Calculated properties

[HSE06, on the structure from r2SCAN+rVV10] Nb2MoO8 [P21/c]: electronic permittivity in HSE06 = 6.64
[HSE06, on the structure from r2SCANh] Cs3LuHf2Ge3TeO16 [Cm]: electronic permittivity in HSE06 = 2.46